Calculated properties

| compound | functional | remark | hopping rate per path for step descent at 25 °C [s⁻¹] | hopping rate per path for step descent at 100 °C [s⁻¹] | hopping rate per path for step descent at 250 °C [s⁻¹] | hopping rate per path for step descent at 400 °C [s⁻¹] |
|---|---|---|---|---|---|---|
| a single Cu adatom at an A step (with a square microfacet), with W in every second site of its edge, of Cu(111) | transition-state theory on RPBE with PBEsol's prefactor | the same calculation in r2SCAN+rVV10 missed its lab check on barriers; the slab's magnetism may be an artefact; the added element's arrangement is assumed | 8.8e+08 | 4.3e+09 | 2.7e+10 | 7.3e+10 |
| a single Rh adatom at a B step (with a triangular microfacet), with In in every second site of its edge, of Rh(111) | transition-state theory on PBEsol | the same calculation in r2SCAN+rVV10 missed its lab check on barriers; the adatom is metastable, as it's lower once it enters or rearranges the surface; the added element's arrangement is assumed | 3e-06 | 0.011 | 130 | 24000 |